r2SCAN+U run on Li2Ni3GaO8 (space group C2/m) finished: total magnetic moment per atom = 0.07 μB/atom